Compound & System & Method & Remark & Isotropic ¹¹⁵In hyperfine coupling [MHz] & Principal ¹¹⁵In hyperfine value (smallest in size) [MHz] & Principal ¹¹⁵In hyperfine value (middle in size) [MHz] & Principal ¹¹⁵In hyperfine value (largest in size) [MHz] \\
\hline
amorphous In-Ga mixed oxide with a molar In-to-Ga ratio of 1:1 & In atom (neighbours O at 2.03, 2.05, 2.13 and 2.17 Å; nearest metal Ga at 3.29 Å; 4.56 Å from the defect) at an O vacancy holding two H (charge +1; as H2; the missing O was bonded to 3 Ga; nearest metals Ga at 1.8 Å, Ga at 2.2 Å, Ga at 2.3 Å, Ga at 3.3 Å and In at 3.4 Å) & LAK on r2SCAN geometries & not checked against measurements; a learned potential made the glass; it may ionize in a larger cell; the isotropic part lacks core polarization; this form is never the stable one in HSE06 & 54.2 & 53.4 & 53.6 & 55.6 \\